formula, space group, theory, G [GPa], tensile modulus [GPa], Poisson's ratio, calculated density [g/cm3], K [GPa], elastic anisotropy (universal index)
Zr-Ir compound ZrIr7, Fm-3m, DFT-r2SCAN, 204, 508, 0.24, 20.1, 330, 0.30
Tl5Nb2S4Br9, Immm, r²SCAN+rVV10, 9.6, 25.4, 0.32, 5.96, 23.6, 1.8
barium ruthenium iridium phosphide BaRuIrP2, I-4m2, DFT-r2SCAN, 56.3, 143, 0.27, 8.16, 98.4, 1.9
strontium iron nitride Sr2FeN2, P-1, DFT-r2SCAN, 33.4, 87.1, 0.30, 4.65, 73.5, 0.34
Ta-W-Mo compound Ta3W3Mo2, Immm, DFT-r2SCAN, 108, 285, 0.32, 16.2, 264, 0.21
In5Ga2Sn2, C2/m, DFT-r2SCAN, 8.4, 23.4, 0.40, 6.72, 35.0, 4.0
Pd-Zn compound PdZn3, I4/mmm, DFT-r2SCAN, 45.0, 121, 0.35, 9.05, 132, 4.4
ordered ScIn0.2Al0.8, P4/mmm, DFT-r2SCAN, 40.4, 104, 0.28, 3.76, 79.5, 8.0